DFT results

Q: What does r²SCAN give for Cu2ZnF8 (P21/c)?
A: The ⟨V_Bader⟩(Cu) is 8.6 Å3, the ⟨V_Bader⟩(Zn) is 8.3 Å3 and the ⟨V_Bader⟩(F) is 13.3 Å3.

Q: What does r²SCAN shifted to the HSE06 gap give for NaTlZn2F6 (P4/mmm)?
A: The static index of refraction (electronic only) is 1.65, the electronic part of the relative permittivity (ε_el) is 2.74, the real refractive index (589 nm) is 1.68, the long-wavelength birefringence is 0.009, the birefringence at 589 nm is 0.011 and the Abbe number is 40.

Task: estimate the r²SCAN result for NbAsO4 (Pna21).
Answer: bulk modulus B 64.6 GPa

Task: estimate the r²SCAN result for Y2Fe2CP2 (C2/m).
Answer: Y 4d contribution to N(E_F) in states per eV per Y atom 0.51, Fe 3d contribution to N(E_F) in states per eV per Fe atom 0.84, C 2p contribution to N(E_F) in states per eV per C atom 0.13 and P 3p contribution to N(E_F) in states per eV per P atom 0.18